First-principles data

orthorhombic Y5Pd2Ag (Fmmm), neutral vacant Ag site, 32-atom cell, from the pure elements by optB88-vdW (remark: doubtful: it includes the strain energy of another functional's geometry) → formation energy E_f 1.7 eV